Simulation summary

HSE06 on r2SCAN+rVV10 geometries run on unsupported (110) nanosheet comprising 6 cationic layers of t-HfO2 (P42/nmc), indices for (a, b, c) = (3.6, 3.6, 5.2) Å, 2 H2O(ads) per 26 Å² on each side (remark: not checked against measurements) finished: energy of the parent bulk crystal relative to the bulk monoclinic (P21/c) phase = 154.7 meV per cation
one-shot HSE06 on r2SCAN+rVV10 orbitals and geometries run on unsupported 5-cation-layer ZrO2 (111) slab cleaved from the cubic Fm-3m phase, both faces clean, not allowed to lower its symmetry (remark: not checked against measurements) finished: energy of the parent bulk crystal relative to the bulk monoclinic (P21/c) phase = 174.4 meV per cation
r2SCAN+rVV10 run on a free-standing (101) film of 5 cation layers cut from tetragonal (P42/nmc) Hf0.5Zr0.5O2, indexed on a 3.6 × 3.6 × 5.2 Å cell, Hf and Zr in alternate planes, with 2 H2O taken up on each face per 45 Å² cell (remark: not checked against measurements) finished: energy of the parent bulk crystal relative to the bulk monoclinic (P21/c) phase = 94.9 meV per cation